Computed values

*CH3CH2OH → *CH3CH2O + *H on Ru(0001) predosed with chlorine to 5.9 atoms nm⁻² (1.02 nm² cell) was studied in rev-vdW-DF2, where its O-H bond length in the transition state (breaking bond) equals 1.44 angstrom, its ν‡ (magnitude of the imaginary frequency, fixed slab) equals 1170 cm^-1, its net Bader charge of the adsorbate at the transition state equals -0.30 e and its E_ZPE(TS) − E_ZPE(IS) equals -0.23 eV.

the reaction hfac* + CH3OH* → Hhfac* + CH3O* on Ir(211) (Hhfac: hexafluoroacetylacetone (enol), hfac: hexafluoroacetylacetonate) was studied in rev-vdW-DF2, where its O-H bond length in the transition state (breaking bond) equals 1.18 angstrom, its length of the forming O-H bond in the transition state equals 1.29 angstrom, its ν‡ (magnitude of the imaginary frequency, fixed slab) equals 756 cm^-1, its net Bader charge of the adsorbate at the transition state equals -1.12 e and its E_ZPE(TS) − E_ZPE(IS) equals -0.12 eV.